Computed values

DFT-r2SCAN run on Nb diffusion along the Σ7 (21-30)[0001] symmetric tilt grain boundary in hcp Ru (remark: this method missed its lab check) finished: solute segregation energy from the preferred site in bulk ruthenium (negative for binding) = -1.15 eV